ωB97M-V/SMD//B3LYP-D4 with no outer waters and a literature proton hydration energy gives the aqueous-phase reaction C₄H₅NO₂ = C₄H₄NO₂⁻ + H⁺ (ligand, in any protonation state: succinimidate) (remark: this method missed its lab check; the method's mean absolute error on like measurements is 3.0 log units) a dissociation constant (pKa, 25 °C) of 11.0 and a standard-state reaction Gibbs free energy (25 °C) of 63.0 kJ mol⁻¹. PBE0-D3(BJ)/SMD//B3LYP-D4 with no outer waters and a literature proton hydration energy predicts that the dissociation of aqueous [Ga(OH)₃(H₂O)₂] into [Ga(OH)₄]⁻, H⁺ and H₂O (remark: the same calculation in ωB97M-V/SMD missed its lab check; the method's mean absolute error on like measurements is 4.1 log units) has a dissociation constant (pKa, 25 °C) of 3.1. PBE0-D3(BJ)/SMD//B3LYP-D4 with 12 explicit outer waters gives the acid dissociation [Pt(OH)₂(H₂O)₄]²⁺ ⇌ [Pt(OH)₃(H₂O)₃]⁺ + H⁺ in water (remark: the same calculation in ωB97M-V/SMD missed its lab check; the method's mean absolute error on like measurements is 2.2 log units) a dissociation constant (pKa, 25 °C) of -2.4. PBE0-D3(BJ)/SMD//B3LYP-D4 with 12 explicit outer waters predicts that the aqueous-phase reaction C₄H₆O₅ = C₄H₅O₅⁻ + H⁺ (ligand, in any protonation state: L-malate) (remark: the method's mean absolute error on like measurements is 1.6 log units) has a dissociation constant (pKa, 25 °C) of 4.3. r²SCAN-D4/SMD//B3LYP-D4 with 12 explicit outer waters predicts that the aqueous equilibrium [Ta(C6H6O7)(OH)3(H2O)] ⇌ [Ta(C6H5O7)(OH)3]⁻ + H2O + H⁺ (ligand, in any protonation state: citrate) (remark: the same calculation in ωB97M-V/SMD missed its lab check; the method's mean absolute error on like measurements is 2.6 log units) has a dissociation constant (pKa, 25 °C) of -3.4. r²SCAN-D4/SMD//B3LYP-D4 with no outer waters and a literature proton hydration energy gives the dissociation of [WO₃(OH)]⁻ into [WO₄]²⁻ and H⁺ in water (remark: the same calculation in ωB97M-V/SMD missed its lab check; the method's mean absolute error on like measurements is 4.0 log units) a dissociation constant (pKa, 25 °C) of 9.6. r²SCAN-D4/SMD//B3LYP-D4 with no outer waters and a literature proton hydration energy predicts that the dissociation of aqueous [RuO₃(OH)(H₂O)] into [RuO₄]⁻, H⁺ and H₂O (remark: the same calculation in ωB97M-V/SMD missed its lab check; the method's mean absolute error on like measurements is 4.0 log units) has a dissociation constant (pKa, 25 °C) of -4.4. ωB97M-V/SMD//B3LYP-D4 with no outer waters and a literature proton hydration energy gives the aqueous deprotonation reaction [MnF(H₂O)₅]⁺ → [MnF(OH)(H₂O)₄] + H⁺ (remark: this method missed its lab check; the method's mean absolute error on like measurements is 4.1 log units) a dissociation constant (pKa, 25 °C) of 12.0 and a standard-state reaction Gibbs free energy (25 °C) of 68.3 kJ mol⁻¹. r²SCAN-D4/SMD//B3LYP-D4 with 12 explicit outer waters gives the acid dissociation [Mn(C₂H₃N₃)(H₂O)₅]²⁺ ⇌ [Mn(C₂H₂N₃)(H₂O)₅]⁺ + H⁺ in water (ligand, in any protonation state: 1,2,4-triazole) (remark: the same calculation in ωB97M-V/SMD missed its lab check; the method's mean absolute error on like measurements is 2.6 log units) a dissociation constant (pKa, 25 °C) of 7.0. r²SCAN-D4/SMD//B3LYP-D4 with 12 explicit outer waters predicts that the aqueous equilibrium [TiCl(OH)3(H2O)2] ⇌ [TiCl(OH)4(H2O)]⁻ + H⁺ (remark: the same calculation in ωB97M-V/SMD missed its lab check; the method's mean absolute error on like measurements is 2.6 log units) has a dissociation constant (pKa, 25 °C) of 3.1. ωB97M-V/SMD//B3LYP-D4 with 12 explicit outer waters plus a DLPNO-CCSD(T) correction found without them gives the aqueous-phase reaction C₂H₅NO₂ = C₂H₄NO₂⁻ + H⁺ (ligand, in any protonation state: acetohydroxamate) (remark: the method's mean absolute error on like measurements is 1.0 log units) a dissociation constant (pKa, 25 °C) of 7.7. ωB97M-V/SMD//B3LYP-D4 with 12 explicit outer waters plus a DLPNO-CCSD(T) correction found without them gives the aqueous equilibrium [Ga(C3H2O4)(H2O)4]⁺ ⇌ [Ga(C3H2O4)(OH)(H2O)3] + H⁺ (ligand, in any protonation state: malonate) (remark: the same calculation in ωB97M-V/SMD missed its lab check; the method's mean absolute error on like measurements is 1.9 log units) a dissociation constant (pKa, 25 °C) of 5.2. ωB97M-V/SMD//B3LYP-D4 with no outer waters and a literature proton hydration energy gives the dissociation of [Fe(NH₃)₂(H₂O)₄]³⁺ into [Fe(NH₃)₂(OH)(H₂O)₃]²⁺ and H⁺ in water (remark: this method missed its lab check; the method's mean absolute error on like measurements is 4.1 log units) a dissociation constant (pKa, 25 °C) of -6.8 and a standard-state reaction Gibbs free energy (25 °C) of -38.7 kJ mol⁻¹. ωB97M-V/SMD//B3LYP-D4 with 12 explicit outer waters gives the dissociation of aqueous [VO(O₂)(OH)(H₂O)₂] into [VO(O₂)(OH)₂]⁻, H⁺ and H₂O (ligand, in any protonation state: peroxide) (remark: this method missed its lab check; the method's mean absolute error on like measurements is 1.6 log units) a dissociation constant (pKa, 25 °C) of 2.6 and a standard-state reaction Gibbs free energy (25 °C) of 14.8 kJ mol⁻¹. r²SCAN-D4/SMD//B3LYP-D4 with no outer waters and a literature proton hydration energy gives the aqueous-phase reaction CH₂O₂ = CHO₂⁻ + H⁺ (ligand, in any protonation state: formate) (remark: the same calculation in ωB97M-V/SMD missed its lab check; the method's mean absolute error on like measurements is 3.4 log units) a dissociation constant (pKa, 25 °C) of 5.8. PBE0-D3(BJ)/SMD//B3LYP-D4 with 12 explicit outer waters predicts that the dissociation of [WO₂(C₃H₂O₄)(OH)(H₂O)]⁻ into [WO₂(C₃H₂O₄)(OH)₂]²⁻ and H⁺ in water (ligand, in any protonation state: malonate) (remark: the same calculation in ωB97M-V/SMD missed its lab check; the method's mean absolute error on like measurements is 2.2 log units) has a dissociation constant (pKa, 25 °C) of 2.6. ωB97M-V/SMD//B3LYP-D4 with no outer waters and a literature proton hydration energy predicts that the aqueous-phase deprotonation step [Hf(OH)₄(H₂O)₂] → [Hf(OH)₅(H₂O)]⁻ + H⁺ (remark: this method missed its lab check; the method's mean absolute error on like measurements is 4.1 log units) has a dissociation constant (pKa, 25 °C) of 7.5 and a standard-state reaction Gibbs free energy (25 °C) of 43.1 kJ mol⁻¹. ωB97M-V/C-PCM//B3LYP-D4 with no outer waters and a literature proton hydration energy predicts that the acid dissociation [Ga(H₃SiO₄)(H₂O)₅]²⁺ ⇌ [Ga(H₃SiO₄)(OH)(H₂O)₄]⁺ + H⁺ in water (ligand, in any protonation state: silicate) (remark: the same calculation in ωB97M-V/SMD missed its lab check) has a dissociation constant (pKa, 25 °C) of -7.8. ωB97M-V/C-PCM//B3LYP-D4 with no outer waters and a literature proton hydration energy gives the dissociation of [CrF₄(H₂O)₂]⁻ into [CrF₄(OH)(H₂O)]²⁻ and H⁺ in water (remark: the same calculation in ωB97M-V/SMD missed its lab check) a dissociation constant (pKa, 25 °C) of 14.1. PBE0-D3(BJ)/SMD//B3LYP-D4 with 12 explicit outer waters predicts that the acid dissociation [Mn(NH₃)₂(H₂O)₄]²⁺ ⇌ [Mn(NH₃)₂(OH)(H₂O)₃]⁺ + H⁺ in water (remark: the same calculation in ωB97M-V/SMD missed its lab check; the method's mean absolute error on like measurements is 2.2 log units) has a dissociation constant (pKa, 25 °C) of 6.3. ωB97M-V/SMD//B3LYP-D4 with 12 explicit outer waters predicts that the dissociation of [Au(NH₃)(H₂O)₃]³⁺ into [Au(NH₃)(OH)(H₂O)₂]²⁺ and H⁺ in water (remark: this method missed its lab check; the method's mean absolute error on like measurements is 1.6 log units) has a dissociation constant (pKa, 25 °C) of -2.4 and a standard-state reaction Gibbs free energy (25 °C) of -13.5 kJ mol⁻¹. ωB97M-V/C-PCM//B3LYP-D4 with no outer waters and a literature proton hydration energy gives the aqueous deprotonation reaction [Mn(HO₂)(H₂O)₅]⁺ → [Mn(HO₂)(OH)(H₂O)₄] + H⁺ (ligand, in any protonation state: peroxide) (remark: the same calculation in ωB97M-V/SMD missed its lab check) a dissociation constant (pKa, 25 °C) of 11.7. ωB97M-V/SMD//B3LYP-D4 with 12 explicit outer waters predicts that the aqueous deprotonation reaction [V(OH)₂(H₂O)₄]⁺ → [V(OH)₃(H₂O)₃] + H⁺ (remark: this method missed its lab check; the method's mean absolute error on like measurements is 1.6 log units) has a dissociation constant (pKa, 25 °C) of 6.6 and a standard-state reaction Gibbs free energy (25 °C) of 37.7 kJ mol⁻¹. ωB97M-V/SMD//B3LYP-D4 with 12 explicit outer waters predicts that the aqueous equilibrium [PO3(OH)]²⁻ ⇌ [PO4]³⁻ + H⁺ (remark: this method missed its lab check; the method's mean absolute error on like measurements is 1.6 log units) has a dissociation constant (pKa, 25 °C) of 10.7 and a standard-state reaction Gibbs free energy (25 °C) of 61.3 kJ mol⁻¹.